Simulation summary

When orthorhombic Mo3WCr2Pd2N2 (Fmmm) is calculated with OFR2 (remark: doubtful: it includes the strain energy of another functional's geometry), the ΔHf is -0.2 eV atom⁻¹.
When tetragonal Co4Cu5 (I4/mmm) is calculated with DFT-r2SCAN, the ΔHf is 0.1 eV atom⁻¹.
We ran SCAN+rVV10 on InSbTe2 (R-3m) (remark: doubtful: it includes the strain energy of another functional's geometry) and found that its ΔHf is -0.2 eV atom⁻¹.
When tetragonal Ni5PtAl2 (I4/mmm) is calculated with DFT-PBEsol, the ΔHf is -0.5 eV atom⁻¹.
We ran DFT-PBEsol on orthorhombic Ti12Sn3Pb (Imm2) and found that its ΔHf is -0.3 eV atom⁻¹.
We ran DFT-r2SCAN on triclinic BaSiTe3 (P-1) and found that its ΔHf is -0.9 eV atom⁻¹.
When La6AgGa (I4/mmm) is calculated with DFT-HSE06 (remark: doubtful: it includes the strain energy of another functional's geometry), the ΔHf is -0.2 eV atom⁻¹.
When trigonal RuRh (P-3m1) is calculated with MACE-MPA-0 (machine-learned potential), the ΔHf is 0.0 eV atom⁻¹.